Relaxed structures from a DFT study of the reaction C2H2* → 2 CH* on Si-terminated Mo3Si(110) precovered with 17.7 Si per nm²

They can include metastable forms and reference structures, such as a clean host or a free molecule. Learned potentials proposed many of the starting structures, and made any amorphous part.

A slab (Mo48Si48), relaxed in rev-vdW-DF2 with the first 32 atoms held:
96
Lattice="11.9807 0 0 -3.9936 11.2955 0 0 0 25" pbc="T T F"
Si 5.99 0 6
Si 9.984 1.412 6
Si 1.997 2.824 6
Si 5.99 4.236 6
Si -1.997 5.648 6
Si 1.997 7.06 6
Si 5.99 8.472 6
Si -1.997 9.884 6
Mo 0.499 0.706 6.865
Mo 3.494 0.706 6.865
Mo -0.499 3.53 6.865
Mo 8.486 3.53 6.865
Mo 4.493 6.354 6.865
Mo 7.488 6.354 6.865
Mo 0.499 9.178 6.865
Mo 3.494 9.178 6.865
Mo 7.987 0.706 7.729
Mo 5.99 2.118 7.729
Mo 3.994 3.53 7.729
Mo 1.997 4.942 7.729
Mo 0 6.354 7.729
Mo -1.997 7.766 7.729
Mo 7.987 9.178 7.729
Mo 5.99 10.589 7.729
Mo 1.498 2.118 8.594
Mo 10.483 2.118 8.594
Mo 6.489 4.942 8.594
Mo 9.485 4.942 8.594
Mo 2.496 7.766 8.594
Mo 5.491 7.766 8.594
Mo -1.498 10.589 8.594
Mo 1.498 10.589 8.594
Si 0.016 0.011 9.438
Si -0.009 4.235 9.444
Si 3.974 1.397 9.457
Si 7.995 2.853 9.454
Si 4.007 5.663 9.469
Si 7.984 7.05 9.479
Si 0.007 8.491 9.457
Si 3.987 9.861 9.451
Mo 9.457 0.66 10.282
Mo 6.521 0.756 10.276
Mo 5.46 3.485 10.282
Mo 2.524 3.58 10.304
Mo 1.469 6.305 10.294
Mo -1.461 6.422 10.295
Mo -2.537 9.134 10.327
Mo 6.532 9.21 10.295
Mo 0.017 2.137 11.141
Mo 1.985 0.693 11.186
Mo 10.001 3.521 11.163
Mo 7.999 4.961 11.208
Mo 6.005 6.35 11.221
Mo 3.978 7.752 11.201
Mo 1.983 9.181 11.161
Mo -0.008 10.594 11.194
Mo 4.409 2.068 12.143
Mo 7.58 2.181 12.127
Mo -0.477 7.853 12.135
Mo 4.466 10.463 12.09
Mo 7.582 10.704 12.087
Mo 0.485 4.84 12.169
Mo 3.553 5.029 12.167
Mo 8.452 7.735 12.277
Si -1.877 5.678 12.627
Si 6.118 0.136 12.707
Si 9.949 1.238 12.733
Si 2.02 2.857 12.737
Si 5.929 4.118 12.71
Si 1.871 7.004 12.71
Si 6.079 8.555 12.689
Si -2.018 9.799 12.784
Si 0.814 9.606 13.512
Si 3.331 0.417 13.596
Si -0.933 3.184 13.597
Si 3.253 8.889 13.604
Si 0.494 1.144 13.651
Si 8.623 3.844 13.671
Si 7.198 5.95 13.705
Si 4.782 6.56 13.691
Si 8.155 0.594 14.319
Si 6.051 2.124 14.31
Si 2.067 5.108 14.316
Si 3.933 3.513 14.366
Si 8.013 9.621 14.387
Si -1.692 6.842 14.593
Si 5.533 9.931 14.581
Si -0.122 4.764 15.096
Si 2.031 7.349 15.219
Si 1.73 2.665 15.321
Si 8.119 7.435 15.286
Si -0.179 8.448 15.255
Si -1.772 10.484 15.345
Si 1.983 11.168 15.263
Si 6.037 4.333 15.361
Si 4.343 7.934 15.645
